DFT results

## CuZn$_2$GaS$_4$ [I-42m], +1% axial strain in the [001] direction
r²SCAN results
hole conductivity effective mass (directional harmonic mean): 0.548 mₑ
strain energy: 0.364 meV/atom
σ$_{uniaxial}$ (tensile > 0): 0.631 GPa

## ordered K$_3$Ta$_{0.5}$Nb$_{0.5}$Se$_8$ [C2], biaxial ε$_∥$ = +1%, (001) plane
HSE06@PBE results
theoretical lowest direct band-gap energy E$_{dir}$: 1.827 eV

## Ba$_3$Fe$_2$O$_5$Se [P4/mmm], at the lattice parameters of Ba$_3$Fe$_2$O$_5$Te
r2SCAN+rVV10 results
D(E) averaged from about 0.4 eV below to about 0.4 eV above E$_F$: 0.237 states/eV per atom
spin polarisation near the Fermi level: -48.89 %
largest single-site spin moment (m$_{max}$): 3.912 μ_B

## InGaNAs [R3m], at 8 GPa
MACE-MPA-0 (machine-learned potential) results
average volume per atom: 17.9 Å³ per atom

## NbWCo6 [P-6m2], no spin
PBE results
unit cell dimension a: 5.128 angstrom
c lattice constant: 4.112 angstrom
density: 11.18 g/cm^3
average distance from each atom to its closest neighbor: 2.484 angstrom

## AlWCo$_4$ [F-43m]
MACE-MPA-0 (machine-learned potential) results
remark: without LO-TO splitting
highest optical phonon frequency at Γ: 334 1/cm

## 15R-SiC [R3m]
BLYP+D3(BJ) results
hole conductivity effective mass (directional harmonic mean): 0.641 mₑ
measured: SiC (α, hexagonal, P63mc): hole mass = 1 m_e

## Ba$_2$TiTaO$_6$ [P4/mmm], biaxial ε$_∥$ = -2%, (100) plane
PBE results
D(E) averaged from about 0.2 eV below to about 0.2 eV above E$_F$: 0.220 states/eV per atom
strain energy: 12.35 meV/atom
average in-plane stress (tensile positive): -7.556 GPa

## InGa5Te6, sheet, +2.4% biaxial strain in its plane
r²SCAN results
hole conductivity effective mass (directional harmonic mean): 0.509 mₑ
strain energy: 7.710 meV/atom
average in-plane stress σ$_{2D}$ (+ tensile, − compressive): 1.271 N/m

## HfZr$_2$N$_3$ [C2/m], -2% axial strain in the [001] direction
r²SCAN results
average volume per atom: 11.8 Å³ per atom

## beta-Cu2HgI4 [I-42m], +2.4% biaxial strain in the (100) plane
PBEsol results
m$_e$*: 0.15 mₑ

## TiSiO$_4$ [P2], +0.75% axial strain in the [010] direction
PBE0 results
theoretical energy band gap: 6.48 eV

## WSSe [P-3m1]
MACE-MPA-0+D3(BJ) (machine-learned potential) results
average volume per atom: 18.9 Å³ per atom

## In$_3$Ga$_3$S$_2$Se$_4$ [Cm], biaxial ε$_∥$ = -0.75%, (001) plane
PBE+D3(BJ) results
unit cell dimension a: 16.19 angstrom
lattice parameter b: 3.810 angstrom
c lattice constant: 11.95 angstrom
density: 5.077 g/cm^3
average distance from each atom to its closest neighbor: 2.504 angstrom
shortest Se nearest-neighbour distance: 2.494 angstrom

## Sc$_2$Ge$_2$S$_5$, 2D form
r²SCAN results
unit cell dimension a: 3.775 angstrom
average distance from each atom to its closest neighbor: 2.597 angstrom
separation of the outermost nuclei along the surface normal: 12.12 angstrom

## LiH$_2$OCl [Cmcm], at the lattice parameters of LiH$_2$OBr
PBEsol+D3 results
remark: doubtful
hole conductivity effective mass (directional harmonic mean): 1.849 mₑ